Simulation summary

With Boltzmann equation in r2SCAN+rVV10, we obtain for Mg4VS5 in I4/m (temperature: 300, grain: 20) a mean width of the phonons, as a share of their frequency, at 300 K by the Boltzmann equation in r2SCAN of 1.06 % and a share of the lattice thermal conductivity that is tunnelling between modes at 300 K by the Boltzmann equation in r2SCAN of 3.88 %.
With DFT-r2SCAN, we obtain for Hf2TiB4N in R-3m a resistivity at 300 K of a square wire 8 nm wide in r2SCAN of 29.5 μΩ cm.
Calculations on Ge3SiO8 in Cmmm (pair: Ge Si) with a learned potential yield a cost of the cheapest exchange of two atoms by a learned potential, in cells that it relaxed and DFT didn't of 0.03 eV and a height of the lowest other order in the smallest cells, or in any if it lies clearly below the crystal, by a learned potential, in cells that it relaxed and DFT didn't of 0.0 meV per atom.
With rev-vdW-DF2, we obtain for ScS2 in R3m a net magnetic moment of 0.00 μB per atom.